Crystal  Case  Theory  Remark  Result
nitrided SiO2/Si(001)  Si atom (bonded to 2 N at 1.71 to 1.72 Å and 2 Si at 2.32 to 2.37 Å; bonded to the added N; 1.3 Å into the Si from the interface) at a regular Si-Si bond with added N (charge -1; 1.0 Å into the Si from the interface) in a stack  HSE06 ΔSCF  atoms' shifts narrowly missed their lab check; one small model of the interface; the frozen core made Si's shifts 12% too large in test molecules  XPS binding-energy shift of Si 2p from the same atom's defect-free value -0.60 eV
SiO2 on 4H-SiC(0001) and (000-1) (model 3)  Si atom (bonded to 4 C at 1.85 to 1.90 Å; 3.6 Å from the defect's centre; 5.8 Å into the 4H-SiC from the interface at the Si face (0001) of 4H-SiC) at interstitial H (charge -1; 7.0 Å into the 4H-SiC from the interface at the C face (000-1) of 4H-SiC) in a stack  PBEsol ΔSCF on HSE06 geometries  atoms' shifts narrowly missed their lab check; one small model of the interface; the frozen core made Si's shifts 12% too large in test molecules  Si 2p core-level shift (CLS) referenced to the average binding energy inside the 4H-SiC with the defect absent -0.40 eV; Si 2p ΔBE (initial-state part, ref. mean BE inside 4H-SiC without the defect) -0.40 eV; final-state contribution to the Si 2p core-level shift relative to the mean line inside defect-free 4H-SiC 0.00 eV
Si4O5N2 layer on the (001) surface of silicon  Si atom (bonded to 1 H at 1.50 Å and 3 Si at 2.32 to 2.36 Å; 4.6 Å from the defect's centre; 0.9 Å into the Si from the interface) at interstitial H (charge +1; 1.3 Å into the Si from the interface) in a stack  HSE06 ΔSCF  atoms' shifts narrowly missed their lab check; one small model of the interface; the frozen core made Si's shifts 12% too large in test molecules  XPS binding-energy shift of Si 2p from the same atom's defect-free value 0.31 eV